We ran DFT (PBEsol) on intermetallic Pd6CuAl2(100) in Fmmm (4.0 Å thick film) (remark: doubtful) and found that its D(E) averaged from about 0.2 eV below to about 0.2 eV above EF is 0.534 states/eV per atom.

When intermetallic Ta3W2Ru(110) in P4/mmm (4.5 Å thick film) is calculated with DFT (PBEsol) (remark: doubtful), the D(E) averaged from about 0.2 eV below to about 0.2 eV above EF is 1.244 states/eV per atom.

We ran HSE12s on intermetallic Ta2Mo3(001) in P4/mmm (8.0 Å thick film) and found that its D(E) averaged from about 0.2 eV below to about 0.2 eV above EF is 1.440 states/eV per atom.

We ran DFT (LDA) on the (110) face of palladium phosphide Pd4P in I41/a (7.2 Å thick film) and found that its D(E) averaged from about 0.2 eV below to about 0.2 eV above EF is 0.517 states/eV per atom.